{"formula": "rocksalt PbSe", "case": "substitutional B impurity at the Pb site (BPb)", "xc": "HSE06", "d_NN(B–Se) at q = +1 [Å]": 1.95, "Δr(B) from the lattice site, q = +1 [Å]": 1.42}
{"formula": "MgZn3Se4", "sg": "P-43m", "case": "B on Se's site, an ordered alloy", "xc": "r2SCAN", "remark": "this charge state isn't settled", "d_NN(B–Se) at q = +5 [Å]": 1.97, "Δr(B) from the lattice site, q = +5 [Å]": 3.04, "d_NN(B–Se) at q = +3 [Å]": 2.00, "Δr(B) from the lattice site, q = +3 [Å]": 2.45, "d_NN(B–Zn) at q = 0 [Å]": 2.09, "Δr(B) from the lattice site, q = 0 [Å]": 0.31}